* a single Pd adatom at a B step (with a triangular microfacet) of Cu(111): PBEsol (remark: the same calculation in r2SCAN+rVV10 missed its lab check on metal adatoms) energy change on adsorbing a free atom at the step's foot (negative if bound) -4.365 eV
* a single Ti adatom at a B step (with a triangular microfacet) of Co(0001): r2SCAN+rVV10 (remark: this method missed its lab check on metal adatoms) energy change on adsorbing a free atom at the step's foot (negative if bound) -5.433 eV
* single Ag atom adsorbed at a close-packed step of Ta(110): RPBE (remark: the same calculation in r2SCAN+rVV10 missed its lab check on metal adatoms) energy change on adsorbing a free atom at the step's foot (negative if bound) -2.699 eV
* single Pt atom adsorbed at a close-packed step of W(110): PBEsol (remark: the same calculation in r2SCAN+rVV10 missed its lab check on metal adatoms) energy change on adsorbing a free atom at the step's foot (negative if bound) -7.443 eV
* lone Cu adatom on stepped Re(0001) at the B step (triangular microfacet): RPBE (remark: the same calculation in r2SCAN+rVV10 missed its lab check on metal adatoms) energy change on adsorbing a free atom at the step's foot (negative if bound) -3.176 eV
* a single Fe adatom at a close-packed step of Ag(100): RPBE (remark: the same calculation in r2SCAN+rVV10 missed its lab check on metal adatoms; the adatom is metastable, as it's lower once it enters or rearranges the surface) energy change on adsorbing a free atom at the step's foot (negative if bound) -2.261 eV
* a single Au adatom at a B step (with a triangular microfacet) of Ti(0001): RPBE (remark: the same calculation in r2SCAN+rVV10 missed its lab check on metal adatoms) energy change on adsorbing a free atom at the step's foot (negative if bound) -3.865 eV
* single Al atom adsorbed at a close-packed step of Nb(110): r2SCAN+rVV10 (remark: this method missed its lab check on metal adatoms; the slab's magnetism may be an artefact) energy change on adsorbing a free atom at the step's foot (negative if bound) -4.698 eV